First-principles data

Calculations on Cu substituting for Ni (site 2 of 5) in MnFe2Co2Ni7 in Pmmm (14.3% Cu) with r²SCAN yield a DOS within ~0.4 eV of E_F of 0.547 states/eV per atom, a DOS spin polarization near E_F of -45.42 %, a net spin magnetisation per cell of 17.25 μ_B and a largest single-site spin moment (m_max) of 3.625 μ_B.
With PBEsol, we obtain for a sheet of YCI a work function Φ of 4.46 eV.